DFT results

PBE0 gives CaThF6 [No. 225] a V/N of 22.7 Å³/atom.
r2SCAN+rVV10 gives HgPtCl6 [No. 146] a V/N of 25.0 Å³/atom.
r²SCAN gives CaCo2Ga3 [No. 63] a V/N of 16.4 Å³/atom.
r²SCAN gives LiSc3Al2 [No. 129] a V/N of 19.7 Å³/atom.
r²SCAN gives LiSr2MnN4 [No. 36] a V/N of 13.8 Å³/atom.
HSEsol predicts that Cu2ZnB2S5 [No. 1] has a V/N of 14.8 Å³/atom.
r2SCAN+rVV10 gives Cs2Cd6Te7 [P-3] a V/N of 34.7 Å³/atom.
PBE predicts that In6Ge2OsO8 [No. 225] has a V/N of 16.0 Å³/atom.
r2SCAN+rVV10 predicts that vacancy-ordered double perovskite Rb2HfBr6 [Fm-3m] has a V/N of 32.8 Å³/atom.
r2SCAN+U gives Cr3WO8 [No. 3] a V/N of 10.1 Å³/atom.
r²SCAN gives Cs2Li2FeO4 [C2/m] a V/N of 16.1 Å³/atom.
r2SCAN+rVV10 predicts that PH5Cl4 [Cm] has a V/N of 17.3 Å³/atom.
PBE predicts that CuPN2 [No. 122] has a V/N of 9.8 Å³/atom.
r²SCAN predicts that K2LiIrO6 [No. 225] has a V/N of 12.7 Å³/atom.
PBE gives B2 caesium bromide a V/N of 42.3 Å³/atom.
r²SCAN predicts that Ca2Ga2O5 [Ima2] has a V/N of 12.1 Å³/atom.